Pt$_2$Ge (P6$_3$/mmc) was studied in AM05, where its atomic volume equals 15.2 Å3/atom.

Within PBEsol, HfTi$_2$CN$_2$ (Imm2) (-1% uniaxial deformation along [100]) is found to have an atomic volume of 10.2 Å3/atom.